DFT results

PBEsol on HSE06 geometries predicts that H_i–Sc_Hf in monoclinic HfO2 (P21/c) (charge -1, spin 1/2, about C1 symmetry, nucleus: Hf with 7 O at 2.04 to 2.24 Å, 3.38 Å from the atom with the most spin) (remark: hardly checked against measurements for such a metal; this charge is never the stable one; the orbital term is left out, and may be large; the isotropic part lacks core polarization) has an isotropic ¹⁷⁷Hf hyperfine coupling a of 23.3 MHz and an axial ¹⁷⁷Hf hyperfine coupling b (A∥ = a + 2b) of -1.12 MHz.